{"formula": "AlCuPt2", "sg": "I4/mmm, No. 139", "xc": "HISS", "cell volume per atom [A^3/atom]": 14}